Computed values

crystal & space group & functional & remark & result \\
\hline
Sc$_{4}$IrPd$_{3}$ & P4/mmm, no. 123 & PBEsol+SOC & doubtful & DOS within ~0.2 eV of E$_{F}$ 0.580 states/eV per atom \\
SrNiLiGa & R3m & PBEsol & - & DOS within ~0.2 eV of E$_{F}$ 0.676 states/eV per atom; average band velocity magnitude at E$_{F}$ 3.900 10⁵ m/s \\
Ti3NbC2N2 & Pmm2 & r2SCAN & - & DOS within ~0.2 eV of E$_{F}$ 0.346 states/eV per atom; spin polarisation in the vicinity of the Fermi level 3.99 %; highest spin magnetic moment among all atomic sites 0.529 μ_B \\
TaRh$_{2}$In & Fm$\bar{3}$m, no. 225 & PBEsol & - & DOS within ~0.2 eV of E$_{F}$ 1.065 states/eV per atom; average band velocity magnitude at E$_{F}$ 2.361 10⁵ m/s \\
TiOs2Si & Fm-3m & PBEsol & - & DOS within ~0.2 eV of E$_{F}$ 0.048 states/eV per atom \\
Pt$_{4}$TeS$_{3}$ & Pm, no. 6 & r2SCAN+rVV10 & - & DOS within ~0.2 eV of E$_{F}$ 0.431 states/eV per atom \\
AgCdBi & C2/m, no. 12 & AM05 & - & DOS within ~0.2 eV of E$_{F}$ 0.234 states/eV per atom \\
NbAg$_{2}$Cu & P4/mmm, no. 123 & r2SCAN & - & DOS within ~0.2 eV of E$_{F}$ 0.559 states/eV per atom; average band velocity magnitude at E$_{F}$ 4.365 10⁵ m/s; spin polarisation in the vicinity of the Fermi level -9.72 %; highest spin magnetic moment among all atomic sites 1.753 μ_B; direction-averaged Drude plasma frequency 4.707 eV; free-carrier plasma energy in the ab plane 4.444 eV \\